Computed values

Compound & Space group & Theory & Remark & Volumetric mass density [g cm⁻³] & avg. NN distance r_NN [angstrom] & Unit cell dimension a [angstrom] & Unit cell dimension c [angstrom] & ⟨d⟩ from the Mn site to its 4 NNs [angstrom] \\
\hline
Co4MnVS8 & R3m & GGA-PBEsol & doubtful & 4.978 & 2.136 & 6.673 & 15.52 & 2.067 \\